Within rev-vdW-DF2, the decomposition of surface-bound IrCl(CO)₃ to surface-bound Ir(CO)₃ and Cl on Ir(111) with 7.8 coadsorbed O atoms per nm² (cell cross-section 1.03 nm^2) (remark: this method missed its lab check on clean surfaces' barriers) is found to have an activation barrier from the adsorbed reactant of 0.79 eV, an energy of the transition state relative to the gas-phase reactant of -1.17 eV and an energy of the transition state less that on the clean surface, both relative to the gas of 2.02 eV.
the reaction Ru(chd)(CO)3* → Ru(CO)3* + chd* on Ru(10-15) precovered with 5.9 O per nm² (1.69 nm² cell, chd: 1,3-cyclohexadiene) was studied in optB88-vdW//rev-vdW-DF2 (remark: the same calculation in rev-vdW-DF2 missed its lab check on clean surfaces' barriers; a ligand is bound by another atom than usual; the layer rearranges into a higher form than its reference, and a lower one may exist; an adsorbed state may be short-lived; the barrier may be far too high, as the path may not begin at the reactant's lowest pose; the search may have missed a lower arrangement of the layer; DFT didn't follow the whole path), where its activation barrier from the adsorbed reactant equals 1.52 eV.
Within RPBE//rev-vdW-DF2, cyclo[CCHCHCHCH]* → cyclo[CCCHCHCH]* + H* on Rh(100) is found to have an activation barrier from the adsorbed reactant of 0.61 eV.
Within RPBE//rev-vdW-DF2, the decomposition of surface-bound BH₃ to surface-bound BH₂ and H on Mo(110) with 10.7 coadsorbed O atoms per nm² (cell cross-section 1.12 nm^2) (remark: the layer rearranges into a higher form than its reference, and a lower one may exist; the layer has a lower arrangement that the search missed) is found to have an activation barrier from the adsorbed reactant of 0.16 eV.